{"formula": "SnZrMg4O8", "sg": "F-43m", "xc": "MACE-MPA-0 (machine-learned potential)", "polycrystalline shear modulus in the Voigt-Reuss-Hill approximation [GPa]": 59.91, "E_Hill [GPa]": 156.7, "elastic stiffness c11 [GPa]": 188.6, "elastic stiffness c12 [GPa]": 109.2, "elastic stiffness c44 [GPa]": 78.90, "polycrystalline Poisson's ratio ν (Hill average)": 0.307}
{"formula": "SnAl2BaO6", "sg": "P4/mmm", "xc": "MACE-MPA-0 (machine-learned potential)", "polycrystalline shear modulus in the Voigt-Reuss-Hill approximation [GPa]": 36.87, "E_Hill [GPa]": 102.9, "elastic stiffness c11 [GPa]": 193.6, "elastic stiffness c12 [GPa]": 177.6, "elastic stiffness c13 [GPa]": 112.8, "elastic stiffness c33 [GPa]": 280.3}
{"formula": "tetragonal TiBaO3", "case": "+2.4% uniaxial strain along [110], other dimensions held", "measured": "unstrained TiBaO3 (tetragonal, P4mm): band gap 3.2 eV", "xc": "HSEsol", "theoretical E_gap [eV]": 3.14}
{"formula": "PtRuHfSi2", "sg": "I-4m2", "xc": "DFT-PBE", "electronic density of states near the Fermi level (within about 0.2 eV) [states/eV per atom]": 0.351}